Formula, Space group, Case, Theory, Result
Zn5Se2Te3, I-4m2, -, PET-OMat-S+D3(BJ) (machine-learned potential), VRH shear modulus G 23.36 GPa; E_Hill 61.09 GPa; elastic stiffness constant C11 92.74 GPa; elastic stiffness constant C12 23.87 GPa; elastic stiffness constant C13 43.18 GPa; elastic stiffness constant C33 70.55 GPa
SiGe₃C₄, #215, -3% biaxial strain in the (111) plane, GLLB-SC, theoretical Eg 2.6 eV